## rhombohedral Al<sub>2</sub>Ga<sub>2</sub>Rh<sub>3</sub> (R-3m)
r²SCAN results
heat of formation: -0.83 eV/atom